{"formula": "SiF₂ on the Ni/Si-terminated NiSi(010) surface (b < a < c setting)", "xc": "detailed balance with unit sticking on r2SCAN+rVV10//rev-vdW-DF2", "remark": "the same calculation in rev-vdW-DF2 missed its lab check on binding energies; some starts fell apart, so it may be short-lived", "log10 k_des (s⁻¹) at 200 °C": -11.0, "log10 k_des (s⁻¹) at 300 °C": -6.2, "log10 k_des (s⁻¹) at 400 °C": -2.8}
{"formula": "MoI₄/MoSi₂(110) (tetragonal phase, Mo/Si-terminated)", "xc": "detailed balance with unit sticking on RPBE//rev-vdW-DF2", "remark": "the same calculation in rev-vdW-DF2 missed its lab check on binding energies", "log10 k_des (s⁻¹) at 200 °C": -20.8, "log10 k_des (s⁻¹) at 300 °C": -13.9, "log10 k_des (s⁻¹) at 400 °C": -9.1}
{"formula": "HfBr4 adsorbed on Si-terminated HfSi(210) (axes b < c < a)", "xc": "detailed balance with unit sticking on RPBE//rev-vdW-DF2", "remark": "the same calculation in rev-vdW-DF2 missed its lab check on binding energies", "log10 k_des (s⁻¹) at 200 °C": 6.6, "log10 k_des (s⁻¹) at 300 °C": 8.5, "log10 k_des (s⁻¹) at 400 °C": 9.8}
{"formula": "AlCp adsorbed on Al-terminated θ-CuAl2(001)", "xc": "detailed balance with unit sticking on optB88-vdW//rev-vdW-DF2", "remark": "the same calculation in rev-vdW-DF2 missed its lab check on binding energies", "log10 k_des (s⁻¹) at 200 °C": 3.0, "log10 k_des (s⁻¹) at 300 °C": 5.2, "log10 k_des (s⁻¹) at 400 °C": 6.7}
{"formula": "Co(0001) with adsorbed CH₂CHOH", "xc": "detailed balance with unit sticking on r2SCAN+rVV10//rev-vdW-DF2", "remark": "the same calculation in rev-vdW-DF2 missed its lab check on binding energies", "log10 k_des (s⁻¹) at 200 °C": 4.5, "log10 k_des (s⁻¹) at 300 °C": 6.7, "log10 k_des (s⁻¹) at 400 °C": 8.3}
{"formula": "SiI₄/t-WSi₂(112) (Si-terminated)", "xc": "detailed balance with unit sticking on r2SCAN+rVV10//rev-vdW-DF2", "remark": "the same calculation in rev-vdW-DF2 missed its lab check on binding energies; a pose with a barely broken bond is lower; some starts fell apart, so it may be short-lived", "log10 k_des (s⁻¹) at 200 °C": 9.2, "log10 k_des (s⁻¹) at 300 °C": 10.5, "log10 k_des (s⁻¹) at 400 °C": 11.4}
{"formula": "adsorbed Cl atom on Mo(321)", "xc": "detailed balance with unit sticking on r2SCAN+rVV10//rev-vdW-DF2", "remark": "the same calculation in rev-vdW-DF2 missed its lab check on binding energies", "log10 k_des (s⁻¹) at 200 °C": -37.4, "log10 k_des (s⁻¹) at 300 °C": -28.4, "log10 k_des (s⁻¹) at 400 °C": -22.1}
{"formula": "Al(CH₃)₂F on Al/Rh-terminated RhAl(110)", "xc": "detailed balance with unit sticking on rev-vdW-DF2", "remark": "this method missed its lab check on binding energies", "log10 k_des (s⁻¹) at 200 °C": 0.9, "log10 k_des (s⁻¹) at 300 °C": 3.9, "log10 k_des (s⁻¹) at 400 °C": 6.0}
{"formula": "AlBrI₂ adsorbed on the Al-terminated Al₃Ti(110) surface", "xc": "detailed balance with unit sticking on optB88-vdW//rev-vdW-DF2", "remark": "the same calculation in rev-vdW-DF2 missed its lab check on binding energies", "log10 k_des (s⁻¹) at 200 °C": -6.5, "log10 k_des (s⁻¹) at 300 °C": -2.3, "log10 k_des (s⁻¹) at 400 °C": 0.5}
{"formula": "MoO2Br adsorbed on Si-terminated Mo3Si(110)", "xc": "detailed balance with unit sticking on RPBE//rev-vdW-DF2", "remark": "the same calculation in rev-vdW-DF2 missed its lab check on binding energies", "log10 k_des (s⁻¹) at 200 °C": -10.6, "log10 k_des (s⁻¹) at 300 °C": -5.4, "log10 k_des (s⁻¹) at 400 °C": -1.8}
{"formula": "adsorption system SiH₃OC(CH₃)(CHC(CH₃)(O)) on iridium (211)", "xc": "detailed balance with unit sticking on rev-vdW-DF2", "remark": "this method missed its lab check on binding energies; a lower, chelated state may have been missed; some starts fell apart, so it may be short-lived", "log10 k_des (s⁻¹) at 200 °C": -10.5, "log10 k_des (s⁻¹) at 300 °C": -5.3, "log10 k_des (s⁻¹) at 400 °C": -1.8}
{"formula": "Al(iPr-amd)(C₂H₅)₂/NiAl(110) (Al/Ni termination)", "case": "iPr-amd: N,N'-diisopropylacetamidinate", "xc": "detailed balance with unit sticking on optB88-vdW//rev-vdW-DF2", "remark": "the same calculation in rev-vdW-DF2 missed its lab check on binding energies", "log10 k_des (s⁻¹) at 200 °C": 7.1, "log10 k_des (s⁻¹) at 300 °C": 9.1, "log10 k_des (s⁻¹) at 400 °C": 10.4}
{"formula": "Al(N(CH₃)₂)2Cp/CoAl(110) (Al/Co termination)", "xc": "detailed balance with unit sticking on rev-vdW-DF2", "remark": "this method missed its lab check on binding energies; the program warned about an electronic state", "log10 k_des (s⁻¹) at 200 °C": -15.0, "log10 k_des (s⁻¹) at 300 °C": -8.7, "log10 k_des (s⁻¹) at 400 °C": -4.2}
{"formula": "Cu(111) with adsorbed SiH(CH₃)₃", "xc": "detailed balance with unit sticking on r2SCAN+rVV10//rev-vdW-DF2", "remark": "the same calculation in rev-vdW-DF2 missed its lab check on binding energies", "log10 k_des (s⁻¹) at 200 °C": 8.4, "log10 k_des (s⁻¹) at 300 °C": 9.5, "log10 k_des (s⁻¹) at 400 °C": 10.3}
{"formula": "Ru(0001) with adsorbed SiF₂", "xc": "detailed balance with unit sticking on rev-vdW-DF2", "remark": "this method missed its lab check on binding energies", "log10 k_des (s⁻¹) at 200 °C": -11.9, "log10 k_des (s⁻¹) at 300 °C": -6.9, "log10 k_des (s⁻¹) at 400 °C": -3.5}
{"formula": "SiI4 adsorbed on Si-terminated CoSi2(111)", "xc": "detailed balance with unit sticking on rev-vdW-DF2", "remark": "this method missed its lab check on binding energies", "log10 k_des (s⁻¹) at 200 °C": 10.1, "log10 k_des (s⁻¹) at 300 °C": 11.2, "log10 k_des (s⁻¹) at 400 °C": 12.0}
{"formula": "Ir(Me-amd)(CO)2 adsorbed on Al/Ir-terminated IrAl(110)", "case": "Me-amd: N,N'-dimethylacetamidinate", "xc": "detailed balance with unit sticking on r2SCAN+rVV10//rev-vdW-DF2", "remark": "the same calculation in rev-vdW-DF2 missed its lab check on binding energies", "log10 k_des (s⁻¹) at 200 °C": -15.3, "log10 k_des (s⁻¹) at 300 °C": -9.0, "log10 k_des (s⁻¹) at 400 °C": -4.6}
{"formula": "CH₄ adsorbed on the Si-terminated C54 TiSi₂(111) surface", "xc": "detailed balance with unit sticking on rev-vdW-DF2", "remark": "this method missed its lab check on binding energies", "log10 k_des (s⁻¹) at 200 °C": 11.4, "log10 k_des (s⁻¹) at 300 °C": 11.4, "log10 k_des (s⁻¹) at 400 °C": 11.4}
{"formula": "AlH₂Br adsorbed on the Al-terminated Al₃Ta(110) surface", "xc": "detailed balance with unit sticking on r2SCAN+rVV10//rev-vdW-DF2", "remark": "the same calculation in rev-vdW-DF2 missed its lab check on binding energies", "log10 k_des (s⁻¹) at 200 °C": -7.9, "log10 k_des (s⁻¹) at 300 °C": -3.5, "log10 k_des (s⁻¹) at 400 °C": -0.4}
{"formula": "c-CH₂CH₂CH₂CH₂CH₂/Rh(211)", "xc": "detailed balance with unit sticking on rev-vdW-DF2", "remark": "this method missed its lab check on binding energies", "log10 k_des (s⁻¹) at 200 °C": 8.8, "log10 k_des (s⁻¹) at 300 °C": 10.1, "log10 k_des (s⁻¹) at 400 °C": 11.0}
{"formula": "TiBr₄* on γ-TiAl(110) with Al termination", "xc": "detailed balance with unit sticking on r2SCAN+rVV10//rev-vdW-DF2", "remark": "the same calculation in rev-vdW-DF2 missed its lab check on binding energies; the slab's lower magnetic state isn't used", "log10 k_des (s⁻¹) at 200 °C": -9.1, "log10 k_des (s⁻¹) at 300 °C": -4.5, "log10 k_des (s⁻¹) at 400 °C": -1.3}
{"formula": "CH₃NH₂ adsorbed at the Ni-terminated (100) face of δ-Ni₂Si, with axes b < a < c", "xc": "detailed balance with unit sticking on RPBE//rev-vdW-DF2", "remark": "the same calculation in rev-vdW-DF2 missed its lab check on binding energies", "log10 k_des (s⁻¹) at 200 °C": 8.2, "log10 k_des (s⁻¹) at 300 °C": 9.6, "log10 k_des (s⁻¹) at 400 °C": 10.5}
{"formula": "Pt(111) with adsorbed HCHO", "xc": "detailed balance with unit sticking on optB88-vdW//rev-vdW-DF2", "remark": "the same calculation in rev-vdW-DF2 missed its lab check on binding energies", "log10 k_des (s⁻¹) at 200 °C": 11.2, "log10 k_des (s⁻¹) at 300 °C": 12.2, "log10 k_des (s⁻¹) at 400 °C": 12.9}
{"formula": "PF₃ adsorbed on the Si-terminated NiSi₂(111) surface", "xc": "detailed balance with unit sticking on rev-vdW-DF2", "remark": "this method missed its lab check on binding energies", "log10 k_des (s⁻¹) at 200 °C": 12.9, "log10 k_des (s⁻¹) at 300 °C": 13.2, "log10 k_des (s⁻¹) at 400 °C": 13.5}
{"formula": "CH3CH(CH3)NHCCH adsorbed on Co/Si-terminated CoSi(100)", "xc": "detailed balance with unit sticking on RPBE//rev-vdW-DF2", "remark": "the same calculation in rev-vdW-DF2 missed its lab check on binding energies", "log10 k_des (s⁻¹) at 200 °C": -0.3, "log10 k_des (s⁻¹) at 300 °C": 3.1, "log10 k_des (s⁻¹) at 400 °C": 5.4}
{"formula": "W(110) with adsorbed WOI", "xc": "detailed balance with unit sticking on RPBE//rev-vdW-DF2", "remark": "the same calculation in rev-vdW-DF2 missed its lab check on binding energies", "log10 k_des (s⁻¹) at 200 °C": -39.1, "log10 k_des (s⁻¹) at 300 °C": -29.0, "log10 k_des (s⁻¹) at 400 °C": -21.9}
{"formula": "SiH₃I adsorbed on the Si-terminated TaSi₂(101̄2) surface", "xc": "detailed balance with unit sticking on optB88-vdW//rev-vdW-DF2", "remark": "the same calculation in rev-vdW-DF2 missed its lab check on binding energies", "log10 k_des (s⁻¹) at 200 °C": 11.3, "log10 k_des (s⁻¹) at 300 °C": 12.0, "log10 k_des (s⁻¹) at 400 °C": 12.4}
{"formula": "Al(CH₃)₂Br on Al/Sc-terminated Al₃Sc(111)", "xc": "detailed balance with unit sticking on optB88-vdW//rev-vdW-DF2", "remark": "the same calculation in rev-vdW-DF2 missed its lab check on binding energies; some starts fell apart, so it may be short-lived", "log10 k_des (s⁻¹) at 200 °C": 2.0, "log10 k_des (s⁻¹) at 300 °C": 4.6, "log10 k_des (s⁻¹) at 400 °C": 6.5}